First-principles data

With DFT-r2SCAN, we obtain for TiHf3N (Pm-3m) a reflectance trough wavelength of 430 nm and a reflectance at the local minimum of the reflection spectrum of 41 %.